First-principles data

formula, space group, system, method, remark, result
3C-silicon carbide, -, "V_C-V_C pair, 3C polytype, charge +1, spin 1/2, about Cs symmetry, nucleus: Si with 4 C at 1.88 to 1.90 Å, 3.06 Å from the atom with the most spin, mean of 2 alike", r²SCAN on HSE06 geometries, the isotropic part lacks core polarization, isotropic hyperfine interaction with the ²⁹Si nucleus -8.06 MHz; axial spin-dipolar term b of the ²⁹Si A-tensor (A∥ = a_iso + 2b) -1.21 MHz
Mo, Im-3m, "H migration by the interstitial mechanism, path: the lowest for long-range travel", r²SCAN, the same calculation in PBEsol missed its lab check, "volume of migration, defined as +∂E_m/∂p 0.1 Å3; rate of change of the diffusion barrier with equibiaxial tensile strain in the (110) plane, lowest value over orientations -50 meV/%; dE_m/dε for in-plane biaxial strain, (110) plane (ε > 0 in tension, max. over orientations) 11 meV/%; lower limit over orientations of the slope of hopping barrier versus tensile strain, uniaxial loading along [100] -34 meV/%; upper limit over orientations of the slope of hopping barrier versus tensile strain, uniaxial loading along [100] 16 meV/%"
amorphous Al2O3 with 7.2 OH per 100 Å² of surface, -, "isopropoxodimethylaluminium adsorbed, 1.11 nm² cell", transition-state theory on r²SCAN+rVV10, not checked against measurements; includes a surface proton's move; one patch of a glass that a learned potential made; the slab has a lower form, Arrhenius desorption activation energy of the intact molecule at 250 °C 2.52 eV; log10 of the pre-exponential factor for molecular desorption in s⁻¹ at 250 °C 21.2; log10(k_des/s⁻¹) for molecular desorption at 150 °C -8.7; log10(k_des/s⁻¹) for molecular desorption at 250 °C -3.0; log10(k_des/s⁻¹) for molecular desorption at 350 °C 0.9; log10(k_des/s⁻¹) for molecular desorption at 450 °C 3.7
vdW bilayer of Ga2S3 with α-In2Se3-type layers stacked AbBcA BaCcB and their four-coordinate sides pointing away from each other, -, "sites lettered from the bottom, anions in capitals", LDA, not checked against measurements, interlayer spacing d (between the facing atomic planes) 2.959 Å; change in electrostatic potential from the bottom vacuum to the top vacuum 44.9 mV; interlayer shear frequency ω_S in the rigid-layer model 16.8 cm-1; rigid-layer breathing mode frequency 28.3 cm-1; change in average atomic-site electrostatic potential from the bottom layer to the top layer 41.6 mV